formula	space group	theory	calculated smallest direct gap [eV]
tetragonal rubidium cobalt bromide RbCoBr3	I4/mcm	r2SCAN+rVV10	1.42
monoclinic lithium silver vanadium oxide LiAg2VO4	Pc	HSE06	3.24